Calculated properties

clean ruthenium (0001) surface, reaction [C2H3O2]* + MoCl5 → Cl* + [C2H3O2]MoCl4* at a full inhibitor layer of acetic acid (bound by AcOH → C2H3O2* + ½ H2; 7.6 per nm²), less one molecule per cell,, 1.57 nm² cell
functional: rev-vdW-DF2//r2SCAN+rVV10
remark: not checked against measurements
energy change of reaction from isolated reactants to adsorbed products: -1.91 eV